First-principles data

Compound  Space group  Case  Functional  Remark  Result
thermal ALD cycle RhF6 / purge / N2H4 / purge for Rh on Rh(111)  -  doses: 10 Pa for 2 s then 100 Pa for 10 s, with 5 s purges  a mean-field microkinetic model on RPBE//rev-vdW-DF2 (worse than guessing on published processes)  this model missed its lab check; saturation is unsure, as dense layers rebuild the surface; no growth of Rh; that may be false, as this functional puts deposition too far uphill  net number of Rh atoms deposited per unit area per cycle at 200 °C 0.020 atoms/nm²
the gas-phase dissociative electron attachment e⁻ + SiH3(CH2tBu) → SiH3 + CH2tBu⁻  -  -  r2SCAN-D4//ωB97X-D3(BJ)  not checked against measurements  thermochemical onset at 0 K 3.33 eV
low-density non-crystalline InGaZnO4 (mass density 5.53 g/cm³)  -  O atom (bonded to 1 In and 2 Ga; 3.28 Å from the defect) at interstitial H (charge +1; as a hydroxyl; nearest metals Ga at 2.4 Å, Ga at 2.5 Å, In at 2.7 Å, Ga at 2.8 Å and In at 3.5 Å)  HSE06 on r2SCAN geometries  such values missed their lab check; a learned potential made the glass; the sign means little, as η is near 1  electric quadrupole coupling constant C_Q of the O-17 nucleus 3.79 MHz
copper (Cu)  Fm-3m, cubic  substitutional Zr on the Cu site at the 1/2⟨110⟩ edge dislocation, Burgers vector 1/2⟨110⟩, line along ⟨112⟩, glide plane (111), one defect per 8.7 Å of line  PBEsol  -  d_NN(Zr) in the bulk 2.61 Å; Löwdin charge of Zr in the bulk -0.56 e
hydrogen-passivated silicon (001) 2×1 surface at +3.0% strain parallel to the surface  -  reaction SiH2(g) + H* → SiH3* (insertion in a surface bond) at a surface Si atom, 2.51 nm² cell  ωB97M-V//r2SCAN+rVV10  not checked against measurements; a structure isn't fully relaxed  ΔE_rxn from the separated reactants to the product -2.68 eV
the reaction TaNF4* → TaF4* + N* on N-terminated ε-TaN(10-11)  -  -  RPBE//rev-vdW-DF2  the saddle has no imaginary mode on a rigid slab; the barrier may be too low, as DFT didn't follow the whole path  transition-state energy relative to the adsorbed reactant 1.45 eV
MoSi2 growth on Si-terminated h-MoSi2(10-11) by thermal ALD with sequential MoF5 and SiH3Cl pulses  -  doses: 10 Pa for 2 s then 100 Pa for 10 s, with 5 s purges  a mean-field microkinetic model on rev-vdW-DF2 (worse than guessing on published processes)  this model missed its lab check; some by-products' volatility is assumed; saturation is unsure, as dense layers rebuild the surface; no growth of MoSi2; that may be false, as this functional puts deposition too far uphill; the outcome rests on a by-product's vapour pressure, which is very unsure  net number of Mo atoms deposited per unit area per cycle at 100 °C 0.00 atoms/nm²; net number of Si atoms deposited per unit area per cycle at 100 °C 0.00 atoms/nm²
monoclinic hafnia  -  Rh_Hf center, net spin 1 μB at charge -2 and 0 μB at charge -3, in a metastable form at charge -2  HISS  such barriers missed their lab check, and real ones can be far lower  classical barrier for electron capture at charge state -2 (configuration-coordinate diagram) 0.10 eV; electron capture barrier from Marcus theory (initial charge state -2) 0.08 eV
hydroxylated m-ZrO2(-111) with 4.5 × 10¹⁴ bridging OH/cm²  -  reaction O-H* + RuCpEt(CO)2 → O-RuEt(CO)2* + CpH (RuCpEt(CO)2 = dicarbonyl(cyclopentadienyl)(ethyl)ruthenium), 1.33 nm² cell, gas at 10 Pa  transition-state theory on rev-vdW-DF2//r2SCAN+rVV10  not checked against measurements  Arrhenius-form activation energy for release of the gaseous product from the surface at 250 °C 0.69 eV; log10 of the desorption rate constant of the gaseous product in s⁻¹ at 250 °C 10.9
gaseous MoO2Cl⁺  -  singlet, cation of: chlorodioxomolybdenum  ωB97X-D3(BJ)  -  zero-point energy 0.222 eV
SiF2(ads) → SiF(ads) + F(ads) on Si-terminated RhSi(011) (MnP type, axes b < a < c)  -  -  r2SCAN+rVV10//rev-vdW-DF2  the same calculation in rev-vdW-DF2 missed its lab check  transition-state energy relative to the adsorbed reactant 0.58 eV; apparent activation energy relative to the gas-phase reactant -2.36 eV
dissociative ionization of gas-phase GeCl(NH2) by electron impact to give Ge(NH2)⁺ + Cl + 2e⁻  -  -  PBE0-D3(BJ)//ωB97X-D3(BJ)  not checked against measurements  thermochemical onset at 0 K 11.06 eV
amorphous In-Ga-Zn-O (In:Ga:Zn = 5:1:6)  -  O atom (bonded to 1 In, 1 Ga and 2 Zn; 3.15 Å from the defect) at an O vacancy (charge +2; the missing O was bonded to 1 In, 1 Ga and 2 Zn; nearest metals In at 2.2 Å, Zn at 2.6 Å, Zn at 2.8 Å, Ga at 2.9 Å and Zn at 3.0 Å)  HSE06 on r2SCAN geometries  such values missed their lab check; a learned potential made the glass; the structure isn't a minimum in HSE06  electric quadrupole coupling constant C_Q of the O-17 nucleus 2.82 MHz
the aqueous cleavage of the Si-N bond of Si(NHSiH3)2F-NHSiH3 (a cluster model of silicon nitride) by water (helped by H2PO4⁻)  -  3 further explicit waters, etchant at 1 mol/L, associative path  LC-ωPBE-D3(BJ)/SMD//B3LYP-D4  this method missed its lab check  Gibbs free energy of the third intermediate (adduct) relative to the separated reactants at 25 °C 2.9 kJ mol⁻¹; ΔG(INT4) vs. separated reactants (adduct, 25 °C) 7.5 kJ mol⁻¹; fourth transition-state free energy with respect to infinitely separated reactants (silicon–nitrogen bond cleavage, 25 °C) 18.8 kJ mol⁻¹; G(product complex) − G(separated reactants) at 25 °C 3.4 kJ mol⁻¹
SiMe3(OEt) adsorbed on bare monoclinic WO3(001)  -  coverage 0.92 per nm², intact  ωB97M-V//r2SCAN+rVV10  not checked against measurements; at best metastable, as a reacted form is lower in r2SCAN+rVV10  energy of adsorption, negative when adsorption is favorable -0.84 eV
rhodium aluminide (RhAl)  Pm-3m, cubic  unsupported 0.63-nm-thick nanosheet with (110) faces, made, 3 atomic layers, 300 K, current along [1-10]  RPBE on rescaled r2SCAN geometries  not checked against measurements  width-normalized ballistic conductance at ΔE_F = -0.2 eV 4.37 G₀/nm; width-normalized ballistic conductance at ΔE_F = -0.1 eV 4.96 G₀/nm; width-normalized ballistic conductance at ΔE_F = +0.1 eV 6.14 G₀/nm; width-normalized ballistic conductance at ΔE_F = +0.2 eV 7.29 G₀/nm
180° polarization domain wall with (110) as its wall plane in ferroelectric tetragonal BaTiO3  -  at -1.5% biaxial strain across the polar axis  r2SCAN+rVV10  this method missed its lab check  domain wall width 2ξ from a tanh fit 3.1 Å
bare W(110)  -  trichloro(cyclopentadienyl)hafnium adsorbed on a full inhibitor layer of acetylacetone (enol) (bound by Hacac → C5H7O2* + ½ H2; 2.7 per nm²), 1.48 nm² cell  transition-state theory on optB88-vdW//r2SCAN+rVV10  not checked against measurements; with estimated vibrations  log10[k_des,mol (s⁻¹)] at 150 °C 11.2; log10[k_des,mol (s⁻¹)] at 250 °C 12.4
amorphous In-Ga-Zn oxide (In:Ga:Zn = 1:1:2)  -  O atom (bonded to 1 In, 1 Ga and 1 Zn; 2.56 Å from the defect) at interstitial H (charge -1; as H on metal; nearest metals Zn at 1.7 Å, In at 2.1 Å, Zn at 2.3 Å, Ga at 2.6 Å and In at 3.2 Å)  LAK on r2SCAN geometries  such values missed their lab check; a learned potential made the glass; usually not the lowest form at this charge  electric quadrupole coupling constant C_Q of the O-17 nucleus 4.43 MHz
an N vacancy near the interface of Si2N2O on Si(001)  -  1.4 Å into the amorphous Si2N2O from interface 1, total charge +2, reaction: H in the N vacancy → the vacancy + H on a nearby anion  r2SCAN  one path at one site in one model; the products have a lower arrangement; not checked against measurements  reverse barrier 0.57 eV; reaction energy ΔE_r (E_FS − E_IS) 0.89 eV
vacant O site near the interface of the HfO2/SiO2 stack on the (001) face of Si  -  0.3 Å into the Si from interface 1, the upper (001) face of Si against SiO2, total charge 0, reaction: among the atoms of Si-Si + HCl, a step that breaks Si-Si, Hf-Cl and O-H and forms Si-H, Si-Cl and Si-H  r2SCAN+rVV10  one path at one site in one model; an end point may not be fully relaxed; the path dips below its end; not checked against measurements  energy of the final state with respect to the neutral site plus free HCl -0.24 eV
β-Si3N4(0001) with 6.0 NH2 and 6.0 NH per nm²  -  In atom (bonded to 3 C, and to N of the surface) of intact adsorbed InMe3, coverage 0.67 per nm²  r2SCAN+rVV10  -  min. In-C bond distance 2.19 Å; largest bonded In–C distance 2.20 Å; r(In_ads–N_surf) 2.37 Å; vertical offset Δz from the highest non-H atom of the pre-adsorption surface 2.3 Å
Y-substituted wurtzite Al0.75Sc0.25N (16.7% cation-site substitution)  -  (0001) film at -2% biaxial strain, one quasi-random Al28Sc12Y8N48 cell, single domain  r2SCAN+rVV10  not checked against measurements  piezoelectric tensor component e33 2.00 C/m2; piezoelectric tensor component e31 -0.79 C/m2; piezoelectric tensor component e15 -0.48 C/m2; e31,f -1.95 C/m2
amorphous In-Ga-Zn-O (In:Ga:Zn = 2:1:1)  -  O atom (bonded to 2 In and 2 Zn; 2.57 Å from the defect) at an O vacancy holding one H (charge -1; as H on metal; the missing O was bonded to 1 In, 1 Ga and 2 Zn; nearest metals In at 1.8 Å, Zn at 2.0 Å, Zn at 2.3 Å, Ga at 2.7 Å and Ga at 3.5 Å)  HSE06 on r2SCAN geometries  such values missed their lab check; a learned potential made the glass; it may ionize in a larger cell; metals trap two of the electrons, and in HSE06 such forms are almost never as stable as charge +1  electric quadrupole coupling constant C_Q of the O-17 nucleus 2.23 MHz